r²SCAN gives Sc₄Rh₂CuZn (R3̄m, no. 166) a nearest neighbours (Sc–Cu) of 2.77 Å, a nearest neighbours (Sc–Rh) of 2.78 Å and a nearest neighbours (Sc–Zn) of 2.83 Å.
r²SCAN predicts that La₂FeIr₄P₃ (P4̄m2, no. 115) has a formation energy of -0.99 eV per atom.
r2SCAN shifted to the HSE06 gap gives CsPm₃F₁₀ (Fm3̄m, no. 225) (remark: 4f levels left out) a refractive index at long wavelengths of 1.55, an electronic permittivity of 2.40, a refractive index at 589 nm of 1.56, a Abbe number of 94, an onset of direct absorption at 1 per μm of 9.26 eV and a computed onset above band gap of 0.13 eV.
r²SCAN gives MgAg₂Al (Fm3̄m, no. 225) an interband ε2 (0.5 eV) of 18, an interband ε2 (0.75 eV) of 10, an interband ε2 (1 eV) of 5.5, an interband ε2 (1.25 eV) of 3.6, an interband ε2 (1.5 eV) of 4.5 and an interband ε2 (2 eV) of 30.